First-principles data

[DFT-r2SCAN] Ni-Pd-Pt compound Ni2PdPt (P4/mmm): states at the Fermi level = 1.20 per eV per atom
[DFT-r2SCAN] Sr-Sn compound SrSn2 (P6_3mc): states at the Fermi level = 0.071 per eV per atom
[DFT-r2SCAN] La-Ni-Ir-Au compound La8NiIr3Au4 (R-3m): states at the Fermi level = 0.53 per eV per atom
[DFT-r2SCAN] Y2RhPt9 (P4/mmm): states at the Fermi level = 0.84 per eV per atom
[DFT-r2SCAN] Y-Pd-Ag compound YPd2Ag3 (P6/mmm): states at the Fermi level = 0.36 per eV per atom
[DFT-r2SCAN] Ca2Au7Ge2 (C2/m): states at the Fermi level = 0.36 per eV per atom
[DFT-r2SCAN] Ca-Ir-Ga compound Ca2Ir2Ga3 (C2/m): states at the Fermi level = 0.39 per eV per atom
[DFT-r2SCAN] Hf-Ni-Au compound Hf2NiAu3 (P4mm): states at the Fermi level = 0.22 per eV per atom
[r2SCAN+rVV10] strontium palladium antimonide Sr2Pd3Sb2 (P2_1/c): states at the Fermi level = 0.16 per eV per atom
[DFT-r2SCAN] Sc-Pt-Cu compound Sc4Pt2Cu (R-3m): states at the Fermi level = 0.69 per eV per atom
[DFT-r2SCAN] lithium cadmium oxide Li2Cd5O5 (C2/m): states at the Fermi level = 0.038 per eV per atom
[DFT-r2SCAN] Nb-Zn-Al compound NbZnAl (Imma): states at the Fermi level = 0.12 per eV per atom
[r2SCAN+U] Br2Cu3F6Sn (C2/m): states at the Fermi level = 0.18 per eV per atom
[DFT-r2SCAN] Sr-Ni-Ir compound SrNi2Ir (Pmmn): states at the Fermi level = 0.60 per eV per atom
[DFT-r2SCAN] LaCuGa2Al (I-4m2): states at the Fermi level = 0.27 per eV per atom
[DFT-r2SCAN] Ta6NiRh5 (Immm): states at the Fermi level = 0.72 per eV per atom